Simulation summary

RPBE-D3//r²SCAN+rVV10 run on H₂O₂ on fluorinated anatase TiO₂(101), 5.2 terminal + 5.2 bridging F per nm², coverage 0.86 per nm², intact (remark: not checked against measurements) finished: E_ads (negative for stable adsorption) = -0.15 eV
HSE06-D3//r²SCAN+rVV10 run on iPrOH adsorbed on hydroxylated monoclinic HfO2(001), with 7.6 bridging OH per nm², coverage 0.95 per nm², intact (remark: not checked against measurements) finished: E_ads (negative for stable adsorption) = -1.21 eV